Formula  Symmetry  System  Method  Result
monoclinic NaCrF$_{4}$  P2$_{1}$/c, no. 14  -  r2SCAN+U fit to orders, mean field  mean-field T_N from exchange constants fitted to magnetic orderings 13 K
NaFeO2  Pna21  transition: Néel  r2SCAN fit to orders  mean-field T_N from exchange constants fitted to magnetic orderings 1671 K; θ$_{CW}$ (fit to energies of magnetic configurations) -1778 K; width of the magnon spectrum from mapping the energies of magnetic orders onto a spin model 171 meV; spin-wave velocity v$_{sw}$ from exchange constants fitted to different magnetic orders 52.3 km/s